According to HISS, zinc incorporated on the titanium sublattice in anatase O2Ti (net spin 1 μB at charge -1 and 0 μB at charge -2) (remark: one charge is never the lowest (negative U); such values missed their lab check) has a vertical optical emission energy, conduction band to defect, charge -1 before capture of 1.08 eV and a Franck-Condon photoionization energy for electron release from charge -2 of 4.46 eV. According to r2SCAN, the sulfur interstitial in Al [Fm-3m, #225] (most stable site, S next to 4 Al, S taken from H2S with release of H2) (remark: not checked against measurements) has an E_sol (no ZPE) of 2.31 eV and a ZPE-corrected solution energy of 2.24 eV. At the r2SCAN-D4/SMD//B3LYP-D4 level, the breaking of the Si-N bond of the SiN_x model cluster Si(NH2)3-NHSi(OH)3 by the HF/H3O⁺ pair in water (3 further explicit waters, etchant at 1 mol/L, its parts already together, associative path) (remark: this method missed its lab check) shows a Gibbs free energy of the reactant complex relative to the separated reactants at 25 °C of -49.6 kJ/mol and a Gibbs energy of the Si–O bond-forming transition state (TS2) at 25 °C measured from the reactants at infinite separation of -79.3 kJ/mol. According to r2SCAN on r2SCAN+rVV10 geometries, a surface O atom (bonded to 2 Hf, and to Zr of the adsorbate; 0.2 Å below the adsorbate-free surface's top heavy atom) beside intact adsorbed ZrCl4 on fluorinated monoclinic HfO2(001), with 7.6 bridging F per nm² (coverage 0.95 per nm²) (remark: one of several forms of this termination; the surface is metastable, as it has a lower form) has a Bader atomic charge q(O) in the electronic ground state of -1.27 e and an O Bader charge (core-hole state, incl. hole charge) of -0.78 e. At the LDA level, tetragonal ZrO2:Sr,Ta (P42/nmc, 3.12% Sr and 6.25% Ta relative to all cations) (stress-free, one quasi-random Zr29Ta2SrO64 cell) (remark: the same calculation in r2SCAN+rVV10 missed its lab check) shows a relative energy (polar Pca2_1 phase = 0) of -0.7 meV per formula unit. At the r2SCAN+rVV10 level, the reaction Si-CH3 + HBr → Si-Br + CH4 of one molecule with one Si-CH3 bond in amorphous carbon-doped silicon oxide (SiCOH) with a methyl/Si molar ratio of one third (represented by Si30C10O55H30) (at one 1.83 Å bond picked as typical, with the attacked Si bonded to 3 O and 1 C, and the leaving C to 3 H and 1 Si at angles of 109°, 111° and 112° to the bond) (remark: the glass is a bond-switching model) shows a zero-point energy correction to the pre-reaction complex energy (relative to the free gas and the empty glass) of 0.05 eV, a ZPE(TS) − ZPE(free gas) − ZPE(empty glass) of 0.05 eV and a zero-point contribution to the reaction energy (referenced to the isolated molecule and the empty glass, by-product in the gas phase) of 0.07 eV. According to r2SCAN ΔSCF, an O atom (of a hydroxyl; neighbours Zn at 2.01 Å (which has 3 O), In at 2.17 Å (5 O); H at 1.001 Å; 1.0 Å from the defect) at an O vacancy holding two H (charge +2; as one H on metal and a hydroxyl; the missing O was bonded to 3 In and 1 Zn; nearest metals Zn at 1.8 Å, In at 2.2 Å, In at 2.3 Å, In at 2.8 Å and In at 3.0 Å) in In-Zn-O in the amorphous phase (In:Zn at. ratio 1:1) (remark: a learned potential made the glass; without the cell's charged background, about 0.2 eV higher per unit of positive charge) has an O 1s core-level binding energy shift relative to the O average in the defect-free film of 1.39 eV. At the rev-vdW-DF2 level, the band of the rock of CH3 bonded to O (2 modes per cell) at the reacting site before the step OMe* → H2C=O* + H* (earlier: OMe is adsorbed alone) on bare Ru(0001) (1.0 nm² cell) (remark: not checked against measurements) shows an out-of-plane IR intensity per cell of 0.0 km/mol.